DFT results

| formula | space group | system | expt. | theory | remark | result |
|---|---|---|---|---|---|---|
| Lu2AuHg | Fm-3m | - | - | r²SCAN, for the best-conducting or the mean polarisation | above a zero of ε1 at 1.79 eV that is too damped to count | ħω_p of the lowest plasmon (most conductive polarisation or polarisation average) 12.04 eV |
| CuCdSeI | Pna2_1 | - | - | DD-r²SCANH with spin-orbit coupling | - | theoretical energy gap 1.68 eV |
| ordered Mg0.5Zn0.5S | P-4m2 | - | - | r²SCAN+rVV10 | - | max. k_t² 1.2 %; maximum longitudinal piezoelectric strain coefficient 4.1 pC/N; piezoelectric coefficient e_33 along the direction of its maximum 0.30 C/m2; largest thin-film transverse piezoelectric coefficient e31,f 0.29 C/m2; largest g_33 over all crystal orientations 61.8 mV m/N; maximum energy harvesting figure of merit e31,f²/ε 1.3 GPa |
| La3Ga5SiO14 | P3 | - | - | Boltzmann equation in r²SCAN | - | mean relative phonon linewidth at room temperature (BTE, r2SCAN) 9.13 % |
| RbLaSe4 | P4/nbm | - | - | r²SCAN+rVV10 | - | atomic volume 29.9 Å3/atom |
| verbeekite (palladium diselenide) | - | - | - | r²SCAN+rVV10 | - | luminous transmittance in daylight (10 nm film) 17 %; −ε′/ε″ (633 nm) 0.00; optical reflectivity at a wavelength of 633 nm 54 %; absolute reflectance anisotropy between polarizations at 633 nm 6 points |
| Mg2Ga2SeS4 | P-3m1 | - | - | r²SCAN+rVV10 | - | interlayer sliding barrier 1.71 meV Å⁻²; energy barrier for interlayer sliding at the more resistant gap if two exist 1.71 meV Å⁻² |
| Rb2InGe4As7 | Cm | - | - | DFT-r2SCAN | - | bulk modulus K 23 GPa |
| La4Zn2O | I4/mmm | - | - | phonons alone in r²SCAN, at 300 K | - | electron mean free path λ at room temperature (r2SCAN) 6.8 nm |
| wulfenite (lead molybdenum oxide) | - | temperature: 300 | thermal conductivity 1.5 W/(m K) (same along a and c), thermal conductivity 1.5 W/(m K) (along c) | Boltzmann equation in PET-MAD, on a structure that the potential relaxed and DFT didn't | - | ratio of coherences' conductivity κ_C to total lattice thermal conductivity at room temperature (Boltzmann equation, machine-learned force field) 26.82 %; relative weight of the four-phonon channel in the scattering of phonons that carry heat, from MLIP-based Boltzmann transport at room temperature 16.0 %; mean free path above which phonons carry half of the heat at room temperature (Boltzmann transport, machine-learned potential) 2.8 nm; lattice thermal conductivity κ_a at room temperature (Boltzmann transport, ML potential) 1.34 W/mK; lattice thermal conductivity κ_b at room temperature from BTE calculations with an ML potential 1.34 W/mK; κ_L along c at room temperature (MLIP-BTE) 1.17 W/mK |
| (211)-oriented Fe8Co surface | I4/mmm | - | - | DFT-r2SCAN | - | γ_surf 2.71 J/m² |
| rubidium difluorophosphate | Pnma | - | - | DFT-r2SCAN | - | γ_min for Γ-point modes with ω > 50 cm⁻¹ -0.04; Gruneisen parameter of the highest-frequency Gamma-point phonon 0.10; dω/dP of the highest-frequency Γ-point mode 7.79 cm⁻¹ per GPa; maximum zone-center phonon frequency without the nonanalytic correction 1326 cm⁻¹; pressure shift rate dν/dP of the highest-wavenumber Raman band 7.79 cm⁻¹ per GPa; bulk modulus K under hydrostatic loading 17 GPa |